First-principles data

[PET-OMAD-S (machine-learned potential)] Al₄Ti₃C₆ in R-3m, neutral C vacancy (V_C) (next to 3 Al and 3 Ti), 52-atom cell, from the pure elements: ΔEf = 0.5 eV
[PET-OMat-S (machine-learned potential)] Mn₂Pd₇Sn₃ in I4/mmm, neutral Mn-on-Sn antisite (Mn_Sn) (8-fold site), 24-atom cell, from the pure elements (remark: doubtful: it relaxed to a cell whose proportions differ from the given one's by over 8%): ΔEf = 0.9 eV
[MACE-MPA-0 (machine-learned potential)] MgZn₅S₃Te₃ in P3m1, neutral Zn vacancy (V_Zn) (site 1 of 5), 36-atom cell, from the pure elements: ΔEf = 2.2 eV
[SCAN+rVV10] NbReS₂Te₂ in Imm2, neutral Te vacancy (V_Te) (next to 2 Nb and 1 Re), 36-atom cell, from the pure elements (remark: doubtful: it includes the strain energy of another functional's geometry): ΔEf = 1.9 eV
[DFT-r2SCAN] HfNb₂Ti₃C₆ in C2/m, neutral Ti-on-Nb antisite (Ti_Nb), 36-atom cell, from the pure elements: ΔEf = -0.6 eV
[r2SCAN+SOC] In₄AsSb₃ in I-42m, neutral In-on-Sb antisite (In_Sb) (site 2 of 2), 32-atom cell, from the pure elements (remark: doubtful: it includes the strain energy of another functional's geometry): ΔEf = 1.1 eV
[r2SCAN+rVV10] In₇P₃As₄ in Imm2, neutral As-on-In antisite (As_In) (site 2 of 4), 28-atom cell, from the pure elements: ΔEf = 2.1 eV
[MACE-MPA-0 (machine-learned potential)] Cu₂Al₅ in R-3m, neutral Cu vacancy (V_Cu), 49-atom cell, Al-rich: ΔEf = 0.6 eV